Computed values

- Pt4NiCu4, (001) slab, ca. 7 Å thick, in the ordered crystal's own setting, outermost Cu sites occupied by Au: r2SCAN meta-GGA electron work function 5.41 eV
- La3Ag2Zn, (110) slab, film thickness ~11 Å, {110}-oriented with respect to the parent cubic axes: PBEsol+D3(BJ)-ATM electron work function 2.88 eV
- Ga4GeSb2Te(100) surface in I-42m, #121, 9.0 Å thick layer: GGA-PBEsol electron work function 4.29 eV
- Ti2Ag5 in I4/mmm, (110) surface, 8.2 Å film: HSE06 hybrid DFT electron work function 3.86 eV
- ordered PtS0.5Se0.75Te0.75 in Cm, #8, atomically thin sheet, 2 ML: N12 (remark: doubtful) electron work function 3.88 eV
- Li2PtAl in F-43m, (110) surface, 6.4 Å film: HSE06 hybrid DFT electron work function 3.77 eV
- Y6In2C(111) surface in Fm-3m, #225, 11.2 Å thick layer: HSE06 hybrid DFT electron work function 3.67 eV
- Ti3MoPt(110) surface in Cmcm, #63, 8.5 Å thick layer: GGA-PBEsol electron work function 4.00 eV
- Nb3W2Mo(110) surface in P4mm, #99, 9.0 Å thick layer: BEEF-vdW electron work function 4.65 eV
- LaAuInGa2, (100) slab, ~9 Å thick ({100} of the parent tetragonal lattice), outermost Ga replaced by Sn: GGA-PBEsol electron work function 4.06 eV
- SrMg2InGe(100) surface in I4mm, #107, 4.5 Å thick layer: GGA-PBEsol electron work function 3.21 eV
- K2NiF4-type potassium tetrafluorocobaltate(II), (001) slab, 13.0 Å thick layer: MS-B86bl electron work function 2.41 eV
- YAl, (001) film, about 11 Å thick, with In for the outermost Al: DFT-LDA electron work function 3.83 eV
- Ag2CrO2, (10-10) slab, with a thickness of about 10 Å: GGA-PBEsol electron work function 4.50 eV
- HfTi2N2 in Immm, (100) surface, 4.6 Å film: r2SCAN+D3(BJ)-ATM+SOC electron work function 3.26 eV
- Zr3NbN3(001) surface in Cmcm, #63, 11.5 Å thick layer: SG4 electron work function 2.89 eV
- Hf2Ta3VC6 in C2/m, (100) surface, 9.4 Å film: r2SCAN meta-GGA electron work function 3.56 eV
- Hf2ZnSi, (010) slab, ca. 9 Å thick, in the ordered crystal's own setting, outermost Zn sites occupied by Cd: r2SCAN meta-GGA electron work function 4.20 eV
- Sc2CuGa2(100) surface in P4/mbm, #127, 12.9 Å thick layer: r2SCAN meta-GGA electron work function 3.41 eV
- Ti3MoN2 in C2/m, (100) surface, 8.5 Å film: OFR2 electron work function 3.31 eV
- Zr2W2C3(11-20) surface in R-3m, #166, 6.3 Å thick layer: GGA-PBEsol electron work function 3.53 eV
- HfCo4Ge6(001) surface in I-42m, #121, 8.5 Å thick layer: GGA-PBEsol electron work function 4.96 eV
- Sc2Pd2Ag(100) surface in P4/mbm, #127, 11.0 Å thick layer: HISS electron work function 3.64 eV
- Sc2N in R-3m, (11-20) surface, 4.8 Å film: GGA-PBEsol electron work function 3.03 eV